DFT results

We ran rigid-ion Morse (force field) on LN-type zinc metastannate and found that its average volume per atom is 11.0 A^3/atom.
When Na1 Rb1 Se1 (F-43m, No. 216) is calculated with PBE+D3(BJ)+SOC, the average volume per atom is 34.4 A^3/atom.